Computed values

ωB97M-V//ωB97X-D3(BJ) predicts that the gas-phase conversion of Ir(acac)(cod) to IrH(CH₃O)(acac)(cod) via oxidative addition of CH₃OH (acac: acetylacetonate, cod: 1,5-cyclooctadiene) (remark: this method missed its lab check on transition metals' reaction enthalpies; a species has a lower, rearranged form) has an enthalpy of reaction at 298 K of 29.7 kJ/mol, a ΔG of reaction at 100 °C and 1 bar of 91.6 kJ/mol, a ΔG of reaction at 200 °C and 1 bar of 108.7 kJ/mol, a ΔG of reaction at 300 °C and 1 bar of 125.6 kJ/mol and a ΔG of reaction at 400 °C and 1 bar of 142.4 kJ/mol. r2SCAN-D4//ωB97X-D3(BJ) predicts that the gas-phase abstraction In(CH3)3 + NH2 → In(CH2)(CH3)2 + NH3 has an enthalpy of reaction at 298 K of -28.5 kJ/mol. r2SCAN-D4//ωB97X-D3(BJ) gives the vapor-phase exchange reaction of Ti(CH₃)Cl₃ with SiH₃N(CH₃)₂ yielding Ti(N(CH₃)₂)(CH₃)Cl₂ and SiH₃Cl (remark: not checked against measurements) an enthalpy of reaction at 298 K of 7.2 kJ/mol. PBE0-D3(BJ)//ωB97X-D3(BJ) gives the gas-phase silylation reaction NiCl₂ + SiH₂Cl₂ → Ni(SiHCl₂)Cl + HCl (remark: not checked against measurements; an atom bridges the metal and another atom in the product) an enthalpy of reaction at 298 K of 96.7 kJ/mol. PBE0-D3(BJ)//ωB97X-D3(BJ) gives the vapor-phase ligand metathesis of VCl₄ with Zn(C₂H₅)₂ giving V(C₂H₅)Cl₃ and Zn(C₂H₅)Cl (remark: not checked against measurements) an enthalpy of reaction at 298 K of -56.1 kJ/mol. PW6B95-D3(BJ)//ωB97X-D3(BJ) predicts that the gas-phase abstraction Cu(hfac)(cod) + OH → Cu(cyclo[CH2CH2CHCHCH2CHCHCH])(hfac) + H2O (cod: 1,5-cyclooctadiene, hfac: hexafluoroacetylacetonate) (remark: the same calculation in ωB97M-V missed its lab check on transition metals' reaction enthalpies) has an enthalpy of reaction at 298 K of -136.8 kJ/mol. ωB97M-V//ωB97X-D3(BJ) predicts that the gas-phase protolysis MoHCp(CO)3 + HCl → MoCpCl(CO)3 + H2 (remark: this method missed its lab check on transition metals' reaction enthalpies) has an enthalpy of reaction at 298 K of -27.4 kJ/mol, a ΔG of reaction at 100 °C and 1 bar of -17.5 kJ/mol, a ΔG of reaction at 200 °C and 1 bar of -15.0 kJ/mol, a ΔG of reaction at 300 °C and 1 bar of -12.8 kJ/mol and a ΔG of reaction at 400 °C and 1 bar of -10.6 kJ/mol. PW6B95-D3(BJ)//ωB97X-D3(BJ) gives the gas-phase protolysis MoH2(EtCp)2 + HCl → MoH(EtCp)2Cl + H2 (remark: the same calculation in ωB97M-V missed its lab check on transition metals' reaction enthalpies) an enthalpy of reaction at 298 K of -61.5 kJ/mol.